DFT results

compound  symmetry  system  theory  remark  result  lab value
SrMoO<sub>3</sub> (strontium molybdate(IV))  Imma  +0.8% (001) biaxial strain  DFT (LDA)  -  DOS within ~0.4 eV of E<sub>F</sub> 0.379 states/eV per atom  -
Hg2SnS2Te  P3m1  -  DFT (LDA)  -  DOS within ~0.2 eV of E<sub>F</sub> 0.263 states/eV per atom  -
C<sub>20</sub>H<sub>10</sub>N<sub>4</sub>O<sub>2</sub>  P-1  4 GPa  M08-SO  -  calculated lowest direct bandgap 4.001 eV  -
NbRu<sub>2</sub>Fe intermetallic  P4/mmm  -  SevenNet-0 (machine-learned potential)  -  E<sub>f</sub> -0.15 eV per atom  -
NiAu<sub>2</sub>AgIn<sub>2</sub> intermetallic  R3m  -  PBEsol+DMFT  -  largest lasting magnetic moment of any d shell in the paramagnetic regime 0.279 μB; maximum short-time (τ = 0) d-shell moment 1.002 μB; quasiparticle mass enhancement 1.620  -
potassium lithium zinc oxide KLiZn<sub>3</sub>O<sub>4</sub>  Cm  -  hybrid DFT (HSE06)  -  calculated E<sub>g</sub> 3.29 eV  -
C<sub>12</sub>H<sub>12</sub>S<sub>4</sub>  P2<sub>1</sub>/c  -  optB88-vdW  -  hole effective mass (harmonic mean over directions) 0.900 m₀  -
Ta<sub>4</sub>CoCu<sub>3</sub>Al<sub>4</sub> intermetallic  Amm2  -  DFT (r2SCAN)  -  E<sub>f</sub> -0.28 eV per atom  -
SOBr<sub>2</sub>  P2<sub>1</sub>/m  -  r2SCAN+D4  doubtful: it includes the strain energy of another functional's geometry  E<sub>f</sub> -0.61 eV per atom  -
Kr (krypton)  Im-3m  -  r2SCAN+D3(BJ)  -  electron effective mass m* 0.48 m₀  Kr (solid, Fm-3m): electron mass 0.5 m_e (from Wannier series of methyl iodide impurity, impurity absorption spectra)
Ag<sub>12</sub>Bi<sub>3</sub>Sn intermetallic  P4/mmm  -  DFT (PBEsol)  -  lowest ω<sub>opt</sub>(Γ) (< 0 if imaginary) 30.83 cm⁻¹  -
BaMg<sub>2</sub>Ag<sub>4</sub> intermetallic  I4/mmm  -  TM  -  E<sub>f</sub> -0.14 eV per atom  -